DFT results

* rearranged form of amorphous HfO2 with F, then modified (added HF: 1.7 per nm²), recoil ejection of H2O from the surface, H2O launched as a whole along the outward normal, its O having 1 bond to surface Hf and lying 0.58 Å below the outermost atom, 1.19 nm² surface cell, T = 0 K: HSE06 on r2SCAN geometries (remark: not checked against measurements; a learned potential made the glass) single-point removal energy of neutral H2O with no geometry optimization 1.63 eV